Simulation summary

crystal; space group; system; method; remark; result
Pt2Si; I4/mmm; isolated 1.43 nm thick (112) slab, 7-layer slab at 300 K, current in the [1-10] direction; PBEsol + non-self-consistent spin-orbit coupling on rescaled r2SCAN geometries; not checked against measurements; "ballistic conductance per unit width G/W 6.68 G₀/nm; ballistic Landauer conductance per cross-sectional area G/A 0.364 ×10¹⁵ S/m²; ballistic conductance per unit area relative to bulk 0.707; bulk-normalized conductivity (CRTA, same τ as bulk) 0.386"
RuTi; Pm-3m; Ga_Ru defect; optB86b-vdW on r2SCAN geometries; not checked against measurements; defect formation energy of dissolved Ga, chemical potentials fixed by bulk Ga and bulk Ru 0.99 eV
interstitial oxygen in amorphous indium gallium zinc oxide (In:Ga:Zn = 2:1:1); -; average over sites; HSE06 + transition-state theory with r2SCAN prefactors; "a learned potential made the glass; not checked against measurements; it may sooner change its charge at most sites; a lower hop is often missed; leaves out hops that are too fast for the theory, which lowers the mean"; log10 of the lowest-barrier hop rate per second, charge -2, spare oxide ion moving on, at 400 °C 5.9
amorphous Ga-Zn mixed oxide with a molar Ga-to-Zn ratio of 1:5; -; "Zn atom (bonded to 4 O; 2.56 Å from the defect) at an O vacancy holding two H (charge +2; as one H on metal and a hydroxyl; the missing O was bonded to 4 Zn; nearest metals Zn at 1.9 Å, Zn at 1.9 Å, Zn at 2.3 Å, Zn at 2.9 Å and Zn at 3.1 Å)"; DFT (r2SCAN); "not checked against measurements; a learned potential made the glass; without the cell's charged background, about 0.2 eV higher per unit of positive charge; with the core hole its sign may differ"; "initial-state contribution to the Zn 1s binding energy shift from the average over Zn atoms in the defect-free film 0.37 eV; initial-state ΔBE(Zn 1s) vs. the same atom without the defect 0.09 eV"
GaN; -; V_Ga-Si_Ga pair, charge -2, C1 symmetry, local vibrational mode: the highest of 6 found about its light atoms, mainly a stretch of N-Si; PBEsol at r2SCAN's lattice; the defect has a further local mode, which wasn't calculated; ω_harm 925 cm-1
low quartz (SiO2); -; V_O-Al_Si pair, net magnetization 1 μB (q = 0), 0 μB (q = -1); HISS; one charge is never the lowest (negative U); "mass-weighted displacement ΔQ between charge states 0 and -1 2.87 amu^½ Å; maximum ionic displacement between the 0 and -1 charge states 0.38 Å"
amorphous indium gallium zinc oxide with an atomic ratio of In:Ga:Zn = 1:2:1; -; O atom (bonded to 1 In, 1 Ga and 2 Zn at 1.97 to 2.22 Å), quenched, defect-free, sample ID 8; r2SCAN with semicore states; "such values missed their lab check; a learned potential made the glass"; C_Q(¹⁷O) 2.45 MHz
crystalline AlSb (F-43m) containing 6.25 Si_Al impurities per hundred Al sites (1.1×10²¹ cm⁻³); -; without spin-orbit coupling, r2SCAN+rVV10 cell size and shape kept as before doping, periodically spaced neutral dopants; HSE06 on r2SCAN geometries; "not checked against measurements; unreliable, as the coarse k-mesh may polarize the carriers falsely; its carriers are neither clearly free nor bound"; energy of the minority-spin valence band edge relative to the majority-spin edge 0.004 eV
rhombohedral LaAlO3; R-3c; N_O defect; DD-RSH-CAM; "a further charge may be stable; this method missed its lab check"; "max. stable charge state q 3 e; lowest stable charge state -1 e"
amorphous In-Ga mixed oxide with a molar In-to-Ga ratio of 1:2; -; "In atom (bonded to 7 O; 3.36 Å from the defect) at an O vacancy holding two H (charge +2; as one H on metal and a hydroxyl; the missing O was bonded to 1 In and 2 Ga; nearest metals Ga at 1.9 Å, In at 2.2 Å, Ga at 2.5 Å, Ga at 2.8 Å and Ga at 3.6 Å)"; DFT (r2SCAN); "such values missed their lab check, which had only other elements; a learned potential made the glass"; "¹¹⁵In C_Q 274 MHz; quadrupolar asymmetry parameter η_Q 0.46"
reaction Ru(C6H6)(chd)* → Ru(cyclo[CH2CHCHCHCHCH])(C6H6)* + H* on Ru(0001) precovered with 7.5 CO per nm²; -; 1.59 nm² cell, chd: 1,3-cyclohexadiene; harmonic transition-state theory on rev-vdW-DF2; "this method missed its lab check on clean surfaces' barriers; any barrier to entering the layer is left out; may be too fast, as any rise to the separated fragments isn't counted"; common logarithm of the reaction probability per surface collision from the gas phase at 300 °C, layer blocking not included 0.0
AlN; -; V_N-Ge_Al pair, charge +1, spin 1/2, about Cs symmetry, nucleus: Ge with 3 N at 1.93 Å, part of the defect and with the most spin; r2SCAN on HSE06 geometries; the isotropic part lacks core polarization; "a_iso(⁷³Ge) -417 MHz; uniaxial part (A∥ − A_iso)/2 of the Ge-73 hyperfine tensor -9.49 MHz"
C-doped AlAs (F-43m, 3.4×10²⁰ cm⁻³, 1.56% of As sites substituted); -; periodic dopants in charge state q = 0, undoped lattice parameters from r2SCAN, w/o SOC; DFT (r2SCAN); not checked against measurements; cell volume times rms matrix element of the dopant potential between valence states separated by 0.48 Å⁻¹ and lying 0.13 eV from the band edge 6 eV Å³
fluorinated monoclinic ZrO2(-111) surface at a F coverage of 18.0 nm⁻²; -; ligand transfer F* + Zn(C2H5)2 → C2H5* + ZnF(C2H5), which hands C2H5 to a top Zr atom (originally bonded to 5 F and 3 O), periodic surface cell, 1.33 nm² in area; transition-state theory on rev-vdW-DF2//r2SCAN+rVV10; "r2SCAN+rVV10 missed its lab check on barriers; the products lie above the transition state; the starting site has a lower form; the surface is metastable, as it has a lower form"; "log10(rate/s⁻¹) per free site, from the gas at 1 Torr and 150 °C -7.4; log10(rate/s⁻¹) per free site, from the gas at 1 Torr and 250 °C -6.1; log10(rate/s⁻¹) per free site, from the gas at 1 Torr and 350 °C -5.2; lg(k/s⁻¹) at 150 °C, reactant already adsorbed 0.9; lg(k/s⁻¹) at 250 °C, reactant already adsorbed 2.9; lg(k/s⁻¹) at 350 °C, reactant already adsorbed 4.3"
clean rhodium (111) surface; -; ordered monolayer of the phosphonic acid C11H23O3P (R-PO(OH)2 → RPO3H* + ½ H2, R = undec-10-enyl), 2-molecule cell, 4.6 molecules/nm²; rev-vdW-DF2; "this kind of calculation missed its lab check; such changes were mostly too negative"; coating-induced work function change -1.54 eV
reaction N2H4* → 2 NH2* on Mo(110) precovered with 2.3 (EtCp) per nm²; -; slab area 1.75 × 10⁻¹⁴ cm² per cell; rev-vdW-DF2; "this method missed its lab check on clean surfaces' barriers; any barrier to entering the layer is left out"; apparent activation energy relative to the gas-phase reactant -0.69 eV
a-InGaZnO4 terminated by OH at an areal density of 6.9 nm⁻²; -; "band of the bend of OH bonded to Ga and In (mixed with the C-C stretch of CH3 bonded to C; the higher in wavenumber of 2 such; 2 modes per cell) at the reacting site after the step O-H* + Si(OEt)4 → O-Si(OEt)3* + EtOH, computational cell 1.2 nm² in area"; r2SCAN+rVV10; "such values missed their lab check in r2SCAN+rVV10; one small patch, and a learned potential made the glass; the product may have lower forms"; "harmonic vibrational frequency (intensity-weighted average) 953 cm-1; harmonic freq. (deuterated, H → D) 761 cm-1"
amorphous indium gallium zinc oxide with an atomic ratio of In:Ga:Zn = 10:1:1; -; "In atom (bonded to 6 O; 3.71 Å from the defect) at an O vacancy holding two H (charge 0; as two H on metals; the missing O was bonded to 2 In and 1 Ga; nearest metals In at 1.8 Å, In at 2.1 Å, Ga at 2.9 Å, In at 3.2 Å and In at 3.5 Å)"; DFT (r2SCAN); "such values missed their lab check, which had only other elements; a learned potential made the glass"; "¹¹⁵In C_Q -252 MHz; quadrupolar asymmetry parameter η_Q 0.74"
SiH3SiHSiH3 adsorbed on Si-terminated TaSi2(10-12) precovered with 15.7 F per nm²; -; slab area 1.53 × 10⁻¹⁴ cm² per cell; rev-vdW-DF2; "this method missed its lab check on clean surfaces; the surface itself rearranges; the layer rearranges into a lower form than its reference; the search may have missed a lower arrangement of the layer; may include a further rebuilding of the surface"; formation energy relative to SiH4(g) and H2(g) -0.01 eV
cubic Y2O3; Ia-3; N_O-Al_Y pair, charge +2, C1 symmetry, local vibrational mode: the 5th highest of 5; DFT (r2SCAN); "its lab check passed, but had no case like this; may lie within the host's longitudinal optical band"; "Δω_harm (¹⁴N → ¹⁵N at the defect N) -2.4 cm-1; ¹⁶O → ¹⁸O isotope shift of the harmonic frequency for an O atom 1.81 Å from the defect Al atom -14.7 cm-1"
B diffusion along the coincidence interface of Rh(111) with two sheets of graphene; -; 13:16 coincidence cell, 13.9° rotation, graphene strained -1.6% and -1.6%; RPBE+D4; "the same calculation in r2SCAN missed its lab check; an idealized interface; its electronic state is unsure; its dispersion energy is unsure"; ΔE for moving the solute from its most stable bulk Rh site to the segregation site (negative = downhill) -0.70 eV
silicon-rich hydrogenated amorphous silicon nitride (SiN:H) with 13% H (modelled as Si52N56H16); -; reaction Si-H + NH3 → Si-NH2 + H2 of one molecule with one Si-H bond, at one 1.49 Å bond picked as typical, with the attacked Si bonded to 1 H, 2 N and 1 Si, and the leaving H to 1 Si; PBE0-D3(BJ) on r2SCAN+rVV10 geometries; "barely checked against measurements; the glass is a bond-switching model; probably about 0.2 eV too low, to judge by coupled cluster on molecules; a higher saddle may lie on the way"; "E(TS) − E(free molecule) − E(empty glass) 1.26 eV; activation energy relative to the molecule's lowest-energy state next to the bond 0.45 eV"
sapphire (Al2O3); -; Cu_Al defect, charge state -2, Cu relaxed off-center; r2SCAN + T-matrix; "not checked against measurements; the defect's scattering is probably a little low; a charged defect's resonance can depend on the cell's size"; lowest resonant phonon-scattering frequency, sharp or broad, from the scattering phase shifts 2.8 THz
H-terminated Ge(001)-(2×1); -; "reaction Si3H8(g) + H* → Si2H5* + SiH4(g) (exchange with a surface group; the molecule's Si atom gives one of its own H atoms to the leaving group, and takes the surface's) at a surface Ge atom, slab model with a 2.56 nm² lateral cell"; r2SCAN+rVV10; -; "ΔZPE‡ (transition state minus adsorbed state) -0.06 eV; change in the transition-state energy on including ZPE, versus separated reactants -0.03 eV; ZPE correction to the adsorption energy of the unreacted adsorbed state 0.03 eV; ΔZPE of reaction (separated reactants → separated products) 0.00 eV"